Computed values

| Compound | Symmetry | Theory | Result |
|---|---|---|---|
| Y2CoSn3 | Cm | PBEsol+DMFT | highest long-lived on-site d-electron moment in the paramagnetic (PM) phase 0.191 μB; maximum instantaneous local moment of a d shell 1.403 μB; quasi-particle mass in units of the bare band mass 1.157 |
| RbMgAuS2 | Cmme, orthorhombic | vdW-DF-C09 | mean atomic volume 24.5 Å³ per atom |